[GGA-PBEsol] Li8HfO6 in R-3, no. 148, nitrogen at the oxygen position, x_N = 8.33%: total spin moment per cell = 0.999 μB, highest spin magnetic moment among all atomic sites = 0.500 μB
[r²SCAN] BaHgGeSe4 in Ama2, no. 40, boron at the germanium position, on 1 of 4 sublattice sites: total spin moment per cell = 1 μB, highest spin magnetic moment among all atomic sites = 0.284 μB
[PBE+D3(BJ)] ordered W0.5Mo0.5S2 in P-6m2, no. 187, antimony at the molybdenum position, 25% Sb-doped, under +2.25% (0001) epitaxial strain (remark: doubtful): total spin moment per cell = 0.231 μB, highest spin magnetic moment among all atomic sites = 0.039 μB
[GGA-PBE] ordered AlP0.75As0.25 in R3m, no. 160, selenium at the phosphorus position (site 2 of 3), on 1 of 12 sublattice sites (remark: doubtful): total spin moment per cell = 0.334 μB, highest spin magnetic moment among all atomic sites = 0.007 μB
[r²SCAN] cristobalite-type GeO2 in P41212, no. 92, gallium at the germanium position, x_Ga = 12.5%: total spin moment per cell = 1 μB, highest spin magnetic moment among all atomic sites = 0.134 μB
[PW91] ordered MoSe0.5Te1.5 in P-3m1, no. 164, bismuth at the tellurium position (site 1 of 3), x_Bi = 5.56% (remark: doubtful): total spin moment per cell = 0.082 μB, highest spin magnetic moment among all atomic sites = 0.013 μB
[r²SCAN] LiYSe2 in R-3m, no. 166, zirconium at the yttrium position, x_Zr = 25% (remark: doubtful: the moment doesn't fit the electron count, so bands are partly filled on this k-mesh): total spin moment per cell = 0.656 μB, highest spin magnetic moment among all atomic sites = 0.333 μB
[r²SCAN+D3(BJ)-ATM] BiSbSe2Te, phosphorus at the tellurium position in a sheet, on 1 of 7 sublattice sites (remark: doubtful): total spin moment per cell = 0.500 μB, highest spin magnetic moment among all atomic sites = 0.036 μB
[HSE] MgMnMo2N4 in P-3m1, Cd substituting for Mg, 1 in 4: total spin moment per cell = 19.33 μB, highest spin magnetic moment among all atomic sites = 3.763 μB
[GGA-PBE] HfZrTi2O8 in I-4, no. 82, neutral titanium vacancy (site 2 of 2), 24-atom supercell: total spin moment per cell = 4 μB, highest spin magnetic moment among all atomic sites = 0.631 μB
[PBE+D3(BJ)] HfSnS4 in P-3m1, no. 164, niobium at the hafnium position, on 1 of 4 sublattice sites (remark: doubtful): total spin moment per cell = 0.925 μB, highest spin magnetic moment among all atomic sites = 0.486 μB
[PBE+D3(BJ)] ordered K0.8Na0.2Cl in C2/m, no. 12, neutral potassium vacancy (site 2 of 2), 30-atom supercell: total spin moment per cell = 0.990 μB, highest spin magnetic moment among all atomic sites = 0.100 μB
[PBE+D3(BJ)] BiF5 in I4/m, no. 87, hafnium at the bismuth position, on 1 of 4 sublattice sites: total spin moment per cell = 1 μB, highest spin magnetic moment among all atomic sites = 0.385 μB
[SCAN] ordered Ga0.5Al1.5O3 in R3, no. 146, tin at the aluminum position (site 2 of 3), x_Sn = 16.7% (remark: doubtful): total spin moment per cell = 0.952 μB
[r²SCANh] ordered Cd0.5Zn0.5O in Cm, no. 8, neutral zinc vacancy, +3% biaxial strain in the (10-10) plane of the ordered structure, 36-atom supercell: total spin moment per cell = 2 μB, highest spin magnetic moment among all atomic sites = 0.391 μB
[GGA-PBE] Hf2SnSiO8 in I-4m2, no. 119, indium at the silicon position, on 1 of 4 sublattice sites: total spin moment per cell = 0.997 μB, highest spin magnetic moment among all atomic sites = 0.117 μB